Computed values

Crystal; Symmetry; System; Functional; Remark; Result
orthorhombic RbKPt2O4(010); Amm2; 11.8 Å film; r²SCAN; -; "average nearest-neighbor distance 2.156 angstrom; film thickness t from the outermost nuclear positions 9.365 angstrom; smallest interatomic separation 1.956 angstrom"
CoAg3Zn4; P4/mmm; (110) surface, 8.0 Å film; r²SCAN; -; "average nearest-neighbor distance 2.624 angstrom; film thickness t from the outermost nuclear positions 6.293 angstrom; smallest interatomic separation 2.432 angstrom"
tetragonal MgAg2Cu(100); I-4m2; 5.9 Å film; r²SCAN; -; "average nearest-neighbor distance 2.734 angstrom; film thickness t from the outermost nuclear positions 4.115 angstrom; smallest interatomic separation 2.645 angstrom"
tetragonal InGa4As2Sb3(100); I-4m2; 6.4 Å film; r²SCAN; -; "average nearest-neighbor distance 2.566 angstrom; film thickness t from the outermost nuclear positions 5.060 angstrom; smallest interatomic separation 2.449 angstrom"
YCuOSe; P4/nmm; (100) surface, 5.8 Å film; HSE; -; "average nearest-neighbor distance 2.259 angstrom; film thickness t from the outermost nuclear positions 4.315 angstrom; smallest interatomic separation 2.110 angstrom"
brookite (TiO2); -; (010) slab, 9.2 Å film; r²SCAN; -; "average nearest-neighbor distance 1.855 angstrom; film thickness t from the outermost nuclear positions 8.823 angstrom; smallest interatomic separation 1.792 angstrom"
tetragonal ZrS(100); P4/nmm; 16.1 Å film; r²SCAN; -; "average nearest-neighbor distance 2.578 angstrom; film thickness t from the outermost nuclear positions 14.81 angstrom; smallest interatomic separation 2.499 angstrom"
tetragonal InAl2NP2(100); I-4m2; 7.5 Å film; HSE; -; "average nearest-neighbor distance 2.143 angstrom; film thickness t from the outermost nuclear positions 6.329 angstrom; smallest interatomic separation 1.858 angstrom"
rhombohedral ZrTi3Te8; R-3m; free-standing 2D crystal, 3 layers; r2SCAN+D3(BJ); -; "average nearest-neighbor distance 2.787 angstrom; z_max − z_min of the atomic positions 17.31 angstrom; mean layer spacing 6.907 angstrom"
rhombohedral B5PAs3Sb(11-20); R3m; 6.8 Å film; r²SCAN; -; "average nearest-neighbor distance 2.017 angstrom; film thickness t from the outermost nuclear positions 6.229 angstrom; smallest interatomic separation 1.901 angstrom"
LaVO3; -; thin (100)-oriented layer, about 8 Å thick, with S for the outermost O; GGA-PBEsol; -; "average nearest-neighbor distance 2.094 angstrom; z_max − z_min of the atomic positions 8.761 angstrom; substituent–host NN distance in the slab 2.301 angstrom"
monoclinic AuAg4In(100); C2/m; 8.7 Å film; r²SCAN; -; "average nearest-neighbor distance 2.836 angstrom; film thickness t from the outermost nuclear positions 7.041 angstrom; smallest interatomic separation 2.815 angstrom"
monoclinic Ag2CdP2S6; C2/c; free-standing 2D crystal, 2 layers; HSE06+D3; -; "average nearest-neighbor distance 2.164 angstrom; z_max − z_min of the atomic positions 10.32 angstrom; mean layer spacing 6.746 angstrom"
monoclinic TiPt2Zn2(001); C2/m; 4.4 Å film; r²SCAN; -; "average nearest-neighbor distance 2.642 angstrom; film thickness t from the outermost nuclear positions 3.406 angstrom; smallest interatomic separation 2.627 angstrom"
cubic NbO(110); Pm-3m; 6.9 Å film; r²SCAN; -; "average nearest-neighbor distance 1.991 angstrom; film thickness t from the outermost nuclear positions 5.607 angstrom; smallest interatomic separation 1.948 angstrom"
hexagonal Pt3Pd(0001); P63/mmc; 4.6 Å film; r²SCAN; -; "average nearest-neighbor distance 2.715 angstrom; film thickness t from the outermost nuclear positions 2.621 angstrom; smallest interatomic separation 2.704 angstrom"
Rh5Ge3; -; thin (100)-oriented layer, about 14 Å thick, with Pt for the outermost Rh; GGA-PBEsol; -; "average nearest-neighbor distance 2.446 angstrom; z_max − z_min of the atomic positions 12.22 angstrom; substituent–host NN distance in the slab 2.433 angstrom"
monoclinic Rb2Li2PbO4(010); C2/m; 5.1 Å film; r²SCAN; -; "average nearest-neighbor distance 2.099 angstrom; film thickness t from the outermost nuclear positions 3.799 angstrom; smallest interatomic separation 1.811 angstrom"
tetragonal BaSr2Fe2O6(101); I4/mmm; 3.8 Å film; r²SCAN; not the ground state; "average nearest-neighbor distance 2.077 angstrom; film thickness t from the outermost nuclear positions 3.278 angstrom; smallest interatomic separation 1.858 angstrom"
TiV3; Cmcm; (110) surface, 9.9 Å film; r²SCAN; -; "average nearest-neighbor distance 2.452 angstrom; film thickness t from the outermost nuclear positions 8.767 angstrom; smallest interatomic separation 2.222 angstrom"
monoclinic Ca2Pd6Sb(100); C2/m; 19.0 Å film; r²SCAN; -; "average nearest-neighbor distance 2.676 angstrom; film thickness t from the outermost nuclear positions 17.04 angstrom; smallest interatomic separation 2.541 angstrom"
orthorhombic NiGe(110); Pnma; 5.8 Å film; GGA-PBEsol; -; "average nearest-neighbor distance 2.260 angstrom; film thickness t from the outermost nuclear positions 5.197 angstrom; smallest interatomic separation 2.219 angstrom"
trigonal KBiS2(10-10); P-3m1; 3.5 Å film; r²SCAN; -; "average nearest-neighbor distance 2.821 angstrom; film thickness t from the outermost nuclear positions 1.519 angstrom; smallest interatomic separation 2.744 angstrom"
hexagonal MgYAl(10-10); P63/mmc; 13.1 Å film; r²SCAN; -; "average nearest-neighbor distance 2.980 angstrom; film thickness t from the outermost nuclear positions 11.88 angstrom; smallest interatomic separation 2.922 angstrom"
trigonal MgCd2S3(10-10); P-3m1; 13.1 Å film; HSE; -; "average nearest-neighbor distance 2.515 angstrom; film thickness t from the outermost nuclear positions 12.52 angstrom; smallest interatomic separation 2.398 angstrom"
hexagonal UHg2(10-10); P6/mmm; 13.2 Å film; GGA-PBEsol; -; "average nearest-neighbor distance 2.945 angstrom; film thickness t from the outermost nuclear positions 11.96 angstrom; smallest interatomic separation 2.940 angstrom"
MgLa2N2; I4/mmm; (100) surface, 9.3 Å film; r²SCAN; -; "average nearest-neighbor distance 2.288 angstrom; film thickness t from the outermost nuclear positions 7.437 angstrom; smallest interatomic separation 2.175 angstrom"
monoclinic Ta3WSe8; Cm; free-standing 2D crystal, 1 layer; r2SCAN+D3(BJ); -; "average nearest-neighbor distance 2.563 angstrom; z_max − z_min of the atomic positions 3.388 angstrom; a-axis lattice constant 3.418 angstrom; b lattice parameter 11.85 angstrom"
Pd3Al; I4/mcm; (101) surface, 8.9 Å film; r²SCAN; -; "average nearest-neighbor distance 2.506 angstrom; film thickness t from the outermost nuclear positions 6.960 angstrom; smallest interatomic separation 2.465 angstrom"
orthorhombic Cd3HgSe4(010); Pmn21; 14.9 Å film; HSE; -; "average nearest-neighbor distance 2.617 angstrom; film thickness t from the outermost nuclear positions 13.01 angstrom; smallest interatomic separation 2.519 angstrom"
tetragonal Ti5WCo4(110); P4/mmm; 6.4 Å film; r²SCAN; -; "average nearest-neighbor distance 2.492 angstrom; film thickness t from the outermost nuclear positions 4.442 angstrom; smallest interatomic separation 2.368 angstrom"
monoclinic Fe7Ga3(110); C2/m; 10.5 Å film; r²SCAN; -; "average nearest-neighbor distance 2.484 angstrom; film thickness t from the outermost nuclear positions 9.630 angstrom; smallest interatomic separation 2.424 angstrom"